First-principles data

manganese disulfide (MnS2) (space group No. 227) was studied in LDA (remark: doubtful: the average over energy may be far from the value at the Fermi level itself, and can even change the other way), where its density of states within about 0.4 eV of the Fermi energy equals 0.495 states/eV per atom. Within PBE+D3(BJ), NbMo3S8 (space group Imm2) (remark: doubtful) is found to have a density of states within about 0.4 eV of the Fermi energy of 0.241 states/eV per atom.